Formula, Space group, Theory, Cell volume per atom [Å3/atom]
ordered CdSe0.5Te0.5, P4/mmm, DFT (PBEsol), 24.8